gaseous CCl2BrI⁺, doublet, cation of: bromodichloroiodomethane by ωB97X-D3(BJ) (remark: the ion is at best metastable) -> C–Cl interatomic distance (central atom to ligand) 1.711 Å, r(C-Br) 1.952 Å, r(C-I) 2.160 Å, angle subtended at C by Br and Cl 113 degrees, angle subtended at C by Br and I 89 degrees, ∠Cl–C–Cl 114 degrees